Simulation summary

* α-cristobalite SiO₂(101) with a single-silanol density of 4.9 nm⁻², reaction Al-O-H* + SiH(NMe2)3 → Al-O-SiH(NMe2)2* + HNMe2 (next cycle's ligand exchange; following O-H* + AlMe3 → O-AlMe2* + CH4 and then O-AlMe2* + H2O → O-AlMe(OH)* + CH4 and then O-AlMe(OH)* + H2O → O-Al(OH)2* + CH4; the grafted Al is bonded to one O and one OH of the surface), periodic cell with a 1.63 nm² cross section: rev-vdW-DF2//r²SCAN+rVV10 (remark: not checked against measurements; the starting surface has a lower form) adsorption energy prior to reaction (negative values indicate binding) -1.07 eV, final-state energy with the by-product desorbed, referenced to the isolated reactants -0.83 eV, E_rxn at the preferred site among those considered (non-interacting reactants to non-interacting products) -1.42 eV, energy of reaction with all products still adsorbed, relative to the isolated reactants -1.24 eV, energy of desorption of the volatile reaction product 0.41 eV